First-principles data

## gaseous VH2, name: vanadium dihydride
ωB97X-D3(BJ) results
center-to-ligand V-H separation: 1.718 angstrom
angle H-V-H: 124 deg